[rev-vdW-DF2] elementary step H2* → 2 H* on the Si termination of tetragonal MoSi2(112) at a precoverage of 9.7 H nm⁻², 1.24 nm² of surface per periodic cell (remark: this method missed its lab check on clean surfaces' barriers; the barrier may be too high, as the path starts above the reactants' lowest state; the surface itself rearranges; the layer rearranges into a higher form than its reference, and a lower one may exist; DFT didn't follow the whole path): E_a from the adsorbed reactant = 1.35 eV, apparent activation energy relative to the gas-phase reactant = 1.27 eV
[optB88-vdW//rev-vdW-DF2] cleavage of hydrogen from surface-bound C2H4, with CH2CH and H both staying adsorbed, on θ-CuAl2(001) terminated by aluminum (remark: the same calculation in rev-vdW-DF2 missed its lab check): E_a from the adsorbed reactant = 1.41 eV, apparent activation energy relative to the gas-phase reactant = 0.17 eV
[RPBE//rev-vdW-DF2] the reaction cyclo[C(CHC)CCHCHCH]* → cyclo[C(CHC)CCCHCH]* + H* on Ir(111): E_a from the adsorbed reactant = 0.84 eV
[RPBE//rev-vdW-DF2] the reaction Ru(EtCp)(dmpd)* → Ru(cyclo[C(CHCH3)CHCHCHCH])(dmpd)* + H* on Ru(0001) precovered with 3.8 NH per nm², 1.59 nm² cell, dmpd: 2,4-dimethylpentadienyl (remark: the reactant is unbound in this method, so this means little): E_a from the adsorbed reactant = 0.91 eV